First-principles data

tetragonal As2Co2Sr (I4/mmm)
functional: DFT (r2SCAN)
remark: doubtful: it includes the strain energy of another functional's geometry
formation enthalpy: -0.63 eV atom⁻¹